Computed values

## RbTlPbO2 in P21/c
r2SCAN+rVV10 results
formation enthalpy: -1.2 eV per atom

## B2 F1 Hg1 O3 in P-3
r2SCAN+rVV10 results
formation enthalpy: -2.2 eV per atom

## BaNi2F7 in R-3m
r2SCAN+U results
formation enthalpy: -2.7 eV per atom

## MnPa2O6 in C2/c
r2SCAN+U results
formation enthalpy: -3.6 eV per atom

## RhGeSe in P21/c
r²SCAN results
formation enthalpy: -0.5 eV per atom

## Nb3 Rb2 Tc3 Te6 in Pm
r²SCAN results
formation enthalpy: -0.7 eV per atom

## Cr3 Li1 O6 in R3
r2SCAN+U results
formation enthalpy: -2.2 eV per atom

## Ca1 I3 Tl1 in Pm-3m
r2SCAN+rVV10 results
formation enthalpy: -1.3 eV per atom

## Tl2Cd3Se4 in P42/mcm
r2SCAN+rVV10 results
formation enthalpy: -0.5 eV per atom

## Cs1 Mn1 Na2 O4 in I-42m
r2SCAN+U results
formation enthalpy: -1.8 eV per atom

## Cs1 K1 S4 Tl2 in I422
r²SCAN results
formation enthalpy: -0.8 eV per atom

## HfTiCo4Si2 in P4/mmm
r²SCAN results
formation enthalpy: -0.6 eV per atom

## C1 Hf5 Si3 in P63/mcm
r²SCAN results
formation enthalpy: -0.9 eV per atom

## Co1 Hf2 Sb1 Te2 in R3m
r2SCAN+rVV10 results
formation enthalpy: -0.8 eV per atom

## Cs3Ag4C16F7 in Pm
r2SCAN+rVV10 results
formation enthalpy: -0.9 eV per atom

## Ca1 Mn1 O6 Te1 in P312
r²SCAN results
formation enthalpy: -2.0 eV per atom